First-principles data

Calculations on RbTlZn2P2 (space group P-3m1) with LDA yield a G$_{H}$ of 29.44 GPa, an E$_{Hill}$ of 73.75 GPa, a single-crystal elastic constant C11 of 124.7 GPa, a single-crystal elastic constant C12 of 45.30 GPa and a single-crystal elastic constant C13 of 21.11 GPa.
Calculations on Ag4SiGeS6 (space group P1) (+1% uniaxial strain along [100]) with mBJ yield a computed band gap of 1.68 eV.